First-principles data

Task: estimate the hybrid DFT (HSE06) result for AgAlSnS4 in I-4.
Answer: theoretical bandgap energy 2.75 eV

Task: estimate the DFT (r2SCAN) result for La2TaNbSe8 (lanthanum tantalum niobium selenide) in C2.
Answer: mass density 6.087 g/cm³, mean distance to the closest neighbouring atom 2.591 Å, lattice parameter a 8.463 Å, lattice parameter b 14.46 Å, c 6.503 Å and angle between the a and c axes of the conventional cell 125.8 deg

Q: What does HSEsol give for alpha-NaS?
A: The theoretical bandgap energy is 1.88 eV.

Q: What does DFT (PBEsol) give for Mg2Cd2ZnTe5 (magnesium cadmium zinc telluride) in R3m (+1.12% shear, axes [0001] and [1-100]) (remark: without LO-TO splitting)?
A: The top zone-centre optical mode is 276 cm-1.